With LAK with a full core hole on r2SCAN geometries, we obtain for an O atom (neighbours Ga at 1.86 Å (which has 5 O), Zn at 1.96 Å (4 O), In at 2.08 Å (6 O); 2.16 Å from the defect) at an O vacancy (charge +2; the missing O was bonded to 2 In and 1 Ga; nearest metals In at 2.2 Å, In at 2.5 Å, Ga at 3.0 Å, Ga at 3.1 Å and In at 3.3 Å) in amorphous multicomponent oxide with In, Ga and Zn cations in a mole ratio of 3:1:2 (1 eV broadening, energy scale calibrated to ZnO's measured peak) (remark: not checked against measurements; a learned potential made the glass; includes a lasting rearrangement of the glass) an O K-edge σ_abs at peak 1 of 2 of 0.98 Mb and a σ_abs at O K-edge peak 2 of 2 of 0.72 Mb.
With LAK with a full core hole on r2SCAN geometries, we obtain for an O atom (neighbours Ga at 1.82 Å (which has 4 O), Zn at 2.02 Å (5 O), In at 2.08 Å (5 O); 2.38 Å from the defect) at an O vacancy (charge +2; the missing O was bonded to 1 In and 2 Ga; nearest metals In at 2.3 Å, Ga at 2.5 Å, Zn at 2.9 Å, Ga at 3.1 Å and Ga at 3.5 Å) in InGaZnO4 (amorphous, low density, 5.53 g/cm³) (1 eV broadening, energy scale calibrated to ZnO's measured peak) (remark: not checked against measurements; a learned potential made the glass) an O K-edge σ_abs at peak 1 of 2 of 0.98 Mb and a σ_abs at O K-edge peak 2 of 2 of 0.82 Mb.
With r2SCAN with a full core hole, we obtain for an O atom (neighbours Ga at 1.82 Å (which has 4 O), Ga at 1.84 Å (5 O), Ga at 1.85 Å (4 O)) in amorphous Ga2O3 (defect-free, quenched sample 1, 1 eV broadening, energy scale calibrated to ZnO's measured peak) (remark: not checked against measurements; a learned potential made the glass) an O K-edge σ_abs at peak 1 of 2 of 1.32 Mb and a σ_abs at O K-edge peak 2 of 2 of 0.36 Mb.
With r2SCAN with half a core hole, we obtain for an O atom (neighbours In at 2.17 Å (which has 6 O), In at 2.23 Å (5 O), In at 2.23 Å (5 O), In at 2.27 Å (6 O)) in amorphous multicomponent oxide with In, Ga and Zn cations in a mole ratio of 10:1:1 (defect-free, quenched sample 4, 1 eV broadening, energy scale calibrated to ZnO's measured peak) (remark: not checked against measurements; a learned potential made the glass) an O K-edge σ_abs at peak 1 of 2 of 0.91 Mb and a σ_abs at O K-edge peak 2 of 2 of 0.91 Mb.